1. MgZn (P63/mmc), +1.2% uniaxial strain along [0001]: GGA-PBE unit cell dimension a 5.283 Å, c-axis lattice parameter 9.091 Å, ρ 4.066 g cm⁻³, mean nearest-neighbor separation 2.782 Å, d_min(Zn–first shell) 2.569 Å, largest Zn–ligand distance in the first coordination shell 2.761 Å